Compound	Symmetry	System	Method	Result	measured
Mg3HgSTe3	Pmm2	-	DFT (PBEsol)	hole mass (harmonic mean over directions) 0.311 m_e	-
ordered In0.6Ga0.4Sb	R3m	-	DFT-LDA	energy of formation -0.10 eV/atom	-
intermetallic Au2In6Sn	P-3m1	P3m1-type order, 17% pairs of dissimilar atoms	DFT (r2SCAN)	volume 25.8 Å³/atom	-
Li2AgAuPd2O4	Pmm2	(100) plane strained biaxially by +2%	DFT (PBE)	longest distance from Ag to its first shell of neighbours 2.289 Å; strain normal to the (100) plane -1.109 %	-
TaWMo2Se8 (tantalum tungsten molybdenum selenide)	Cm	+0.75% [010] uniaxial strain	PBE+D3(BJ)	longest distance from Ta to its first shell of neighbours 2.568 Å; mean transverse strain -0.136 %	-
CdSnHg2S4 (cadmium tin mercury sulfide)	Pmmm	-	PET-MAD-S 1.6 (machine-learned potential)	bulk modulus 68 GPa	-
CO2	P6_322	-	DFT (PBEsol)	density 2.796 g/cm³; mean distance to the nearest neighbour 1.378 Å; lattice constant a 4.072 Å; lattice constant c 7.279 Å; mean distance from the C site to its 4 nearest neighbours 1.385 Å	CO2 (dry ice, Pa-3): density = 1560 kg/m³, or 1.56 g/cm³
intermetallic NbWMo	Fmm2	(001) plane strained biaxially by +2.4%	PET-OMat-S (machine-learned potential)	energy relative to the unstrained cell 18.80 meV/atom; mean in-plane stress, positive in tension 7.295 GPa	-